{"compound": "Mn3FeN4", "space_group": "I-42m", "method": "r2SCAN", "Mn 3d PDOS per atom integrated over occupied states": 5.2, "normalized first moment of the occupied Mn 3d projected density of states about E_F [eV]": -3.69, "Fe 3d PDOS per atom integrated over occupied states": 6.3, "normalized first moment of the occupied Fe 3d projected density of states about E_F [eV]": -3.38, "N 2p PDOS per atom integrated over occupied states": 4.3, "normalized first moment of the occupied N 2p projected density of states about E_F [eV]": -4.90}
{"compound": "potassium iron neptunium oxide K2Fe2NpO6", "space_group": "Cm", "method": "r²SCAN+U", "K 3p PDOS per atom integrated over occupied states": 6.0, "mean energy of the filled potassium 3p states measured from the valence band edge [eV]": -13.57, "Fe 3d PDOS per atom integrated over occupied states": 6.1, "mean energy of the filled iron 3d states measured from the valence band edge [eV]": -3.53, "Np 6d PDOS per atom integrated over occupied states": 1.7, "mean energy of the filled neptunium 6d states measured from the valence band edge [eV]": -4.82}
{"compound": "La6Sn2SbTe3", "space_group": "C2/m", "method": "r²SCAN+rVV10", "Te 5s PDOS per atom integrated over occupied states": 1.6, "normalized first moment of the occupied Te 5s projected density of states about E_F [eV]": -11.82, "Te 5p PDOS per atom integrated over occupied states": 4.5, "normalized first moment of the occupied Te 5p projected density of states about E_F [eV]": -3.57}
{"compound": "Sc3PtGa2AlGe2", "space_group": "Amm2", "method": "r2SCAN", "Sc 3d PDOS per atom integrated over occupied states": 1.9, "normalized first moment of the occupied Sc 3d projected density of states about E_F [eV]": -2.50, "Pt 5d PDOS per atom integrated over occupied states": 8.9, "normalized first moment of the occupied Pt 5d projected density of states about E_F [eV]": -4.74, "Ga 4s PDOS per atom integrated over occupied states": 1.1, "normalized first moment of the occupied Ga 4s projected density of states about E_F [eV]": -7.74}
{"compound": "Ba-Ru-Ag compound Ba8RuAg2", "space_group": "C2/m", "method": "r²SCAN+rVV10", "Ba 5p PDOS per atom integrated over occupied states": 6.0, "normalized first moment of the occupied Ba 5p projected density of states about E_F [eV]": -14.32, "Ru 4d PDOS per atom integrated over occupied states": 8.4, "normalized first moment of the occupied Ru 4d projected density of states about E_F [eV]": -1.43, "Ag 4d PDOS per atom integrated over occupied states": 9.9, "normalized first moment of the occupied Ag 4d projected density of states about E_F [eV]": -4.92}
{"compound": "Sr-Rh-Pb compound Sr3Rh4Pb13", "space_group": "Pm-3n", "method": "r2SCAN", "Rh 4d PDOS per atom integrated over occupied states": 8.5, "normalized first moment of the occupied Rh 4d projected density of states about E_F [eV]": -2.22, "Pb 6s PDOS per atom integrated over occupied states": 1.7, "normalized first moment of the occupied Pb 6s projected density of states about E_F [eV]": -8.53, "Pb 6p PDOS per atom integrated over occupied states": 2.5, "normalized first moment of the occupied Pb 6p projected density of states about E_F [eV]": -2.47}
{"compound": "Ca2BiSbO6", "space_group": "P21/m", "method": "r2SCAN", "Sb 5p PDOS per atom integrated over occupied states": 1.1, "mean energy of the filled antimony 5p states measured from the valence band edge [eV]": -5.85, "O 2p PDOS per atom integrated over occupied states": 5.2, "mean energy of the filled oxygen 2p states measured from the valence band edge [eV]": -3.57}
{"compound": "Sc-Cu-Zn compound Sc2CuZn3", "space_group": "Pmm2", "method": "r2SCAN", "Sc 3d PDOS per atom integrated over occupied states": 2.1, "normalized first moment of the occupied Sc 3d projected density of states about E_F [eV]": -1.76, "Cu 3d PDOS per atom integrated over occupied states": 9.7, "normalized first moment of the occupied Cu 3d projected density of states about E_F [eV]": -3.21, "Zn 3d PDOS per atom integrated over occupied states": 9.9, "normalized first moment of the occupied Zn 3d projected density of states about E_F [eV]": -7.31}
{"compound": "C4H6N8S2", "space_group": "P21/c", "method": "r²SCAN+rVV10", "S 3p PDOS per atom integrated over occupied states": 3.8, "mean energy of the filled sulfur 3p states measured from the valence band edge [eV]": -2.94}
{"compound": "barium cobalt indium oxide Ba2CoInO5", "space_group": "P21", "method": "r²SCAN+U", "In 5p PDOS per atom integrated over occupied states": 0.8, "mean energy of the filled indium 5p states measured from the valence band edge [eV]": -2.43, "O 2p PDOS per atom integrated over occupied states": 5.2, "mean energy of the filled oxygen 2p states measured from the valence band edge [eV]": -1.61}
{"compound": "La10Ge4N3", "space_group": "I4/mmm", "method": "r2SCAN", "La 5d PDOS per atom integrated over occupied states": 1.8, "normalized first moment of the occupied La 5d projected density of states about E_F [eV]": -2.14, "La 4f PDOS per atom integrated over occupied states": 0.2, "normalized first moment of the occupied La 4f projected density of states about E_F [eV]": -1.97, "Ge 4s PDOS per atom integrated over occupied states": 1.4, "normalized first moment of the occupied Ge 4s projected density of states about E_F [eV]": -7.98}
{"compound": "strontium yttrium manganese oxide Sr2YMn2O7", "space_group": "P21/m", "method": "r²SCAN+U", "Y 4d PDOS per atom integrated over occupied states": 1.2, "normalized first moment of the occupied Y 4d projected density of states about E_F [eV]": -3.80, "Mn 3d PDOS per atom integrated over occupied states": 4.9, "normalized first moment of the occupied Mn 3d projected density of states about E_F [eV]": -4.60, "O 2p PDOS per atom integrated over occupied states": 5.1, "normalized first moment of the occupied O 2p projected density of states about E_F [eV]": -3.52}
{"compound": "scandium cobalt phosphide ScCo3P2", "space_group": "C2/m", "method": "r2SCAN", "Sc 3d PDOS per atom integrated over occupied states": 2.0, "normalized first moment of the occupied Sc 3d projected density of states about E_F [eV]": -2.85, "Co 3d PDOS per atom integrated over occupied states": 8.0, "normalized first moment of the occupied Co 3d projected density of states about E_F [eV]": -2.15, "P 3p PDOS per atom integrated over occupied states": 3.8, "normalized first moment of the occupied P 3p projected density of states about E_F [eV]": -5.30}
{"compound": "niobium manganese silicide Nb4Mn2Si5", "space_group": "Ibam", "method": "r2SCAN", "Nb 4d PDOS per atom integrated over occupied states": 4.5, "normalized first moment of the occupied Nb 4d projected density of states about E_F [eV]": -2.76, "Mn 3d PDOS per atom integrated over occupied states": 5.9, "normalized first moment of the occupied Mn 3d projected density of states about E_F [eV]": -2.51, "Si 3p PDOS per atom integrated over occupied states": 2.8, "normalized first moment of the occupied Si 3p projected density of states about E_F [eV]": -3.99}
{"compound": "CdInBr3", "space_group": "Pnma", "method": "r²SCAN+rVV10", "Cd 4d PDOS per atom integrated over occupied states": 10, "mean energy of the filled cadmium 4d states measured from the valence band edge [eV]": -8.35, "In 5s PDOS per atom integrated over occupied states": 1.9, "mean energy of the filled indium 5s states measured from the valence band edge [eV]": -2.54, "In 5p PDOS per atom integrated over occupied states": 0.9, "Br 4p PDOS per atom integrated over occupied states": 5.5}
{"compound": "Mn-Fe compound Mn5Fe", "space_group": "C2/m", "method": "r2SCAN", "Mn 3d PDOS per atom integrated over occupied states": 5.6, "normalized first moment of the occupied Mn 3d projected density of states about E_F [eV]": -3.15, "Fe 3d PDOS per atom integrated over occupied states": 7.0, "normalized first moment of the occupied Fe 3d projected density of states about E_F [eV]": -1.53}
{"compound": "Ca-In-Ga compound CaIn2Ga4", "space_group": "Cmcm", "method": "r2SCAN", "In 5s PDOS per atom integrated over occupied states": 1.0, "normalized first moment of the occupied In 5s projected density of states about E_F [eV]": -5.75, "In 5p PDOS per atom integrated over occupied states": 1.9, "normalized first moment of the occupied In 5p projected density of states about E_F [eV]": -3.57, "Ga 4s PDOS per atom integrated over occupied states": 1.1, "normalized first moment of the occupied Ga 4s projected density of states about E_F [eV]": -6.91}
{"compound": "Eu6IO12", "space_group": "R-3", "method": "r2SCAN", "Eu 5d PDOS per atom integrated over occupied states": 1.1, "normalized first moment of the occupied Eu 5d projected density of states about E_F [eV]": -3.72, "Eu 4f PDOS per atom integrated over occupied states": 6.3, "normalized first moment of the occupied Eu 4f projected density of states about E_F [eV]": -1.07, "I 5p PDOS per atom integrated over occupied states": 1.5, "normalized first moment of the occupied I 5p projected density of states about E_F [eV]": -7.84}
{"compound": "francium lithium chloride FrLi2Cl3", "space_group": "Pbcn", "method": "r²SCAN+rVV10", "Cl 3p PDOS per atom integrated over occupied states": 5.8, "mean energy of the filled chlorine 3p states measured from the valence band edge [eV]": -0.84}
{"compound": "Tl5Nb2S4Cl9", "space_group": "Immm", "method": "r²SCAN+rVV10", "Cl 3p PDOS per atom integrated over occupied states": 5.4, "mean energy of the filled chlorine 3p states measured from the valence band edge [eV]": -3.06}
{"compound": "strontium copper rhodium oxide Sr2CuRhO6", "space_group": "I4/m", "method": "r2SCAN", "Cu 3d PDOS per atom integrated over occupied states": 9.1, "normalized first moment of the occupied Cu 3d projected density of states about E_F [eV]": -3.05, "Rh 4d PDOS per atom integrated over occupied states": 6.6, "normalized first moment of the occupied Rh 4d projected density of states about E_F [eV]": -4.87, "O 2p PDOS per atom integrated over occupied states": 5.0, "normalized first moment of the occupied O 2p projected density of states about E_F [eV]": -2.86}
{"compound": "Hf-V-Pt compound Hf2VPt", "space_group": "P4/mmm", "method": "r2SCAN", "Hf 5d PDOS per atom integrated over occupied states": 3.1, "normalized first moment of the occupied Hf 5d projected density of states about E_F [eV]": -2.48, "V 3d PDOS per atom integrated over occupied states": 3.9, "normalized first moment of the occupied V 3d projected density of states about E_F [eV]": -1.54, "Pt 5d PDOS per atom integrated over occupied states": 8.9, "normalized first moment of the occupied Pt 5d projected density of states about E_F [eV]": -4.29}
{"compound": "W-Pt-Au compound WPtAu", "space_group": "P4/nmm", "method": "r2SCAN", "W 5d PDOS per atom integrated over occupied states": 4.9, "normalized first moment of the occupied W 5d projected density of states about E_F [eV]": -3.22, "Pt 5d PDOS per atom integrated over occupied states": 8.9, "normalized first moment of the occupied Pt 5d projected density of states about E_F [eV]": -3.97, "Au 5d PDOS per atom integrated over occupied states": 9.7, "normalized first moment of the occupied Au 5d projected density of states about E_F [eV]": -4.20}
{"compound": "calcium mercury titanium oxide CaHgTi2O6", "space_group": "C2/c", "method": "r2SCAN", "Hg 5d PDOS per atom integrated over occupied states": 9.7, "mean energy of the filled mercury 5d states measured from the valence band edge [eV]": -5.02, "Ti 3d PDOS per atom integrated over occupied states": 2.0, "mean energy of the filled titanium 3d states measured from the valence band edge [eV]": -2.57, "O 2p PDOS per atom integrated over occupied states": 5.0, "mean energy of the filled oxygen 2p states measured from the valence band edge [eV]": -1.84}
{"compound": "Y6PtGe2Se3", "space_group": "C2/m", "method": "r²SCAN+rVV10", "Ge 4p PDOS per atom integrated over occupied states": 3.3, "normalized first moment of the occupied Ge 4p projected density of states about E_F [eV]": -1.65, "Se 4p PDOS per atom integrated over occupied states": 4.7, "normalized first moment of the occupied Se 4p projected density of states about E_F [eV]": -4.32}
{"compound": "potassium barium iron oxide KBaFeO3", "space_group": "Cmce", "method": "r²SCAN+U", "O 2p PDOS per atom integrated over occupied states": 5.3, "mean energy of the filled oxygen 2p states measured from the valence band edge [eV]": -1.82}
{"compound": "Sc2Fe2GeSiC", "space_group": "Cm", "method": "r2SCAN", "Ge 4p PDOS per atom integrated over occupied states": 3.2, "normalized first moment of the occupied Ge 4p projected density of states about E_F [eV]": -3.42, "Si 3p PDOS per atom integrated over occupied states": 3.2, "normalized first moment of the occupied Si 3p projected density of states about E_F [eV]": -3.46, "C 2p PDOS per atom integrated over occupied states": 3.4, "normalized first moment of the occupied C 2p projected density of states about E_F [eV]": -3.72}
{"compound": "MnCo2", "space_group": "I4/mmm", "method": "r2SCAN", "Mn 3d PDOS per atom integrated over occupied states": 5.8, "normalized first moment of the occupied Mn 3d projected density of states about E_F [eV]": -2.19, "Co 3d PDOS per atom integrated over occupied states": 7.7, "normalized first moment of the occupied Co 3d projected density of states about E_F [eV]": -2.76}
{"compound": "Cs-Rb-Hg-Sn compound CsRb3Hg2Sn2", "space_group": "Pm", "method": "r2SCAN", "Sn 5s PDOS per atom integrated over occupied states": 1.7, "mean energy of the filled tin 5s states measured from the valence band edge [eV]": -6.39, "Sn 5p PDOS per atom integrated over occupied states": 3.8, "mean energy of the filled tin 5p states measured from the valence band edge [eV]": -1.11}
{"compound": "V-Pd-Pt compound VPd5Pt2", "space_group": "Pbam", "method": "r2SCAN", "V 3d PDOS per atom integrated over occupied states": 3.6, "normalized first moment of the occupied V 3d projected density of states about E_F [eV]": -2.27, "Pd 4d PDOS per atom integrated over occupied states": 9.3, "normalized first moment of the occupied Pd 4d projected density of states about E_F [eV]": -2.91, "Pt 5d PDOS per atom integrated over occupied states": 9.0, "normalized first moment of the occupied Pt 5d projected density of states about E_F [eV]": -3.31}
{"compound": "Zr3BSe2", "space_group": "Fddd", "method": "r2SCAN", "Zr 4d PDOS per atom integrated over occupied states": 3.0, "normalized first moment of the occupied Zr 4d projected density of states about E_F [eV]": -2.96, "B 2p PDOS per atom integrated over occupied states": 2.6, "normalized first moment of the occupied B 2p projected density of states about E_F [eV]": -2.31, "Se 4p PDOS per atom integrated over occupied states": 4.6, "normalized first moment of the occupied Se 4p projected density of states about E_F [eV]": -4.94}
{"compound": "RbPaOCl4", "space_group": "C2/m", "method": "r²SCAN+rVV10", "Rb 4p PDOS per atom integrated over occupied states": 6.0, "mean energy of the filled rubidium 4p states measured from the valence band edge [eV]": -8.40, "Pa 6d PDOS per atom integrated over occupied states": 1.7, "mean energy of the filled protactinium 6d states measured from the valence band edge [eV]": -2.41, "Pa 5f PDOS per atom integrated over occupied states": 1.5, "mean energy of the filled protactinium 5f states measured from the valence band edge [eV]": -1.40}